DFT results

When silver-site magnesium (next to 6 Ag and 6 Co) in triclinic Co₅Ag₃ (space group P1, #1) (1 in 12) is calculated with HSE12s (remark: doubtful: the cells may be in different spin or electronic states, so their differences needn't come from the stated change), the electronic DOS in a window of about ±0.4 eV centered on the Fermi energy is 0.230 states/eV per atom, the spin polarization near the Fermi level is -9.81 %, the total spin magnetic moment of the cell is 42.8 μB and the largest local magnetic moment (spin contribution) is 2.390 μB.
We ran r2SCAN+rVV10 on monoclinic TaNbNi₂Al₄(010) surface (space group Cm, #8) (9.4 Å film) and found that its E_vac − E_F is 4.4 eV.
When triclinic CsRbCd₂SbAs (space group P1, #1) is calculated with HSE06, the theoretical energy gap is 0.5 eV.
When a neutral In vacancy in Rb2TlInO4 (space group P2/m) (32-atom cell) is calculated with HSE06, the theoretical max. energy gap near E_F is 1.546 eV, the theoretical gap between the highest occupied and lowest unoccupied levels is 0.000 eV, the total spin magnetic moment of the cell is 3 μB and the largest local magnetic moment (spin contribution) is 0.302 μB.
We ran r2SCAN+D4 on a 2D sheet of monoclinic BiIn₂SbTe₆ (space group Pm, #6) (1 layer) and found that its formation energy per atom is -0.2 eV per atom.
When rhombohedral Ni₃Ge₂(0001) surface (space group R3̄m, #166) (6.1 Å film) is calculated with HISS, the E_vac − E_F is 4.8 eV.
When the (11-20) surface of Hf2PtNiSi2 (space group R3m) (4.2 Å film) is calculated with HSE06, the ionization potential (IP) is 4.0 eV.
We ran r2SCAN on monoclinic Sc₆As₅Se(010) surface (space group C2/m, #12) (5.7 Å film) and found that its surface energy σ is 1.6 J m⁻².
When orthorhombic Mg₅In(100) surface (space group Amm2, #38) (4.8 Å film) is calculated with HSE06, the E_vac − E_F is 3.7 eV.
When orthorhombic KPbF₂Br(100) surface (space group Cmcm, #63) (5.9 Å film) is calculated with PET-MAD-S 1.6 (machine-learned potential), the surface energy σ is 0.3 J m⁻².
When tetragonal K₄AgCl₅ (space group I4, #79) is calculated with r2SCAN (remark: doubtful), the hole effective mass (harmonic mean over directions) is 2.002 m_0.
When Zr2Ta3C5 (space group I4/mmm) is calculated with MACE-MPA-0 (machine-learned potential), the formation energy per atom is -0.7 eV per atom.